Computed values

When hexagonal thorium palladium hydride (ThPd2H2) (P6/mmm, #191) is calculated with DFT-PBEsol, the formation energy is -0.57 eV/atom.
We ran DFT-PBE on a beta-NaFeO2-type magnesium silicon nitride(100) slab (film thickness 10.6 Å) and found that its ionization potential is 4.78 eV.
We ran SCAN on a neutral O vacancy (next to 1 Hf and 2 Sn) in HfSnO4 (Cmmm) (under +1.6% of biaxial strain in the (100) plane ({110} on the underlying tetragonal axes), 24-atom cell) and found that its calculated widest gap near the Fermi level is 0.879 eV and its calculated gap between filled and empty levels is 0.879 eV.
When a neutral W vacancy defect in a sheet of tantalum niobium tungsten sulfide (TaNbW2S8) (36-atom supercell) is calculated with DFT-r2SCAN (remark: doubtful), the density of states within about 0.4 eV of the Fermi level is 0.452 states/eV per atom.
When a neutral C interstitial in HfTaNbC3 (P3m1) (24-atom cell) is calculated with rev-vdW-DF2, the density of states within about 0.4 eV of the Fermi level is 0.276 states/eV per atom.
When a two-dimensional structure of rhombohedral indium(II) selenide (2 monolayers) is calculated with PET-OMAD-S+D3(BJ) (machine-learned potential), the cleavage energy is 0.52 J/m2.
When a two-dimensional structure of ScGeBiTe4 is calculated with HSE03, the calculated widest gap near the Fermi level is 1.142 eV and the calculated gap between filled and empty levels is 1.142 eV.
We ran revPBE on Fe on the Ga site in trigonal gallium aluminum nitride (GaAl3N4) (P3m1, #156) (1 out of 4) (remark: doubtful: it includes the strain energy of another functional's geometry) and found that its substitution energy is 1.70 eV.
When a trigonal intermetallic Fe2Mn(0001) slab (P-3m1, #164) (film thickness 6.0 Å) is calculated with RPBE (remark: not the ground state; doubtful), the work function is 4.53 eV.
When Ge substituting for Al in In2AlGaSSe3 (P3m1) (1 in 4) is calculated with PBE+D3(BJ) (remark: doubtful: the moment doesn't fit the electron count, so bands are partly filled on this k-mesh), the net spin moment of the cell is 0.556 μB and the largest spin moment on one atom is 0.094 μB.
We ran PBE+D3(BJ) on VSe2 (P-3m1) (remark: not the ground state) and found that its volume is 18.8 Å³/atom.
When diamond-cubic Ge (Fd-3m) is calculated with DFT (LDA) (remark: doubtful), the highest zone-centre vibration of the computed cell is 267.7 cm⁻¹.
We ran DFT (LDA) on a rhombohedral V2CO(11-20) slab (R-3m, #166) (film thickness 8.7 Å) and found that its surface energy is 2.76 J/m2.
When a two-dimensional structure of monoclinic ScBiSb2Te6 (Cm, #8) (1 layer thick) is calculated with DFT (LDA), the calculated band gap is 0.90 eV.
When the (100) surface of orthorhombic hafnium germanate (HfGeO4) (Cmmm, #65) (film thickness 13.1 Å) is calculated with HSE06@PBE, the ionization potential is 9.19 eV.
When a neutral Se vacancy (site 2 of 3) in ZrTiSe3Te (Pm) (24-atom cell, from the pure elements) is calculated with DFT (LDA) (remark: doubtful: it includes the strain energy of another functional's geometry), the formation energy is 2.17 eV.